First-principles data

Task: estimate the r2SCAN+rVV10//rev-vdW-DF2 result for Al(CH₃)₂Br* on Mo(111) (remark: the same calculation in rev-vdW-DF2 missed its lab check).
Answer: adsorption energy E_ads (negative = bound) -3.87 eV and formation energy w.r.t. Al(s) + HBr(g) + CH₄(g) + H₂(g) -3.64 eV

Q: What does r2SCAN+rVV10 give for SiH2Cl2 adsorbed on bare amorphous InGaZnO4 (coverage 0.86 per nm², intact) (remark: not checked against measurements; one small patch, and a learned potential made the glass; at best metastable, as a reacted form is lower in r2SCAN+rVV10)?
A: The adsorption energy (negative if bound) is -0.98 eV.

Task: estimate the r2SCAN+rVV10//rev-vdW-DF2 result for Ir(EtCp)(cod) adsorbed on Ir(111) precovered with 7.4 O per nm² (1.61 nm² cell, cod: 1,5-cyclooctadiene) (remark: the same calculation in rev-vdW-DF2 missed its lab check on clean surfaces; includes a transfer of charge that depends on the cell, and is probably overstated).
Answer: adsorption energy E_ads (negative = bound) -1.62 eV

Q: What does RPBE-D3//r2SCAN+rVV10 give for ZrCl4 adsorbed on hydroxylated monoclinic HfO2(001), with 7.6 bridging OH per nm² (coverage 0.95 per nm², intact) (remark: not checked against measurements)?
A: The adsorption energy (negative if bound) is -1.97 eV.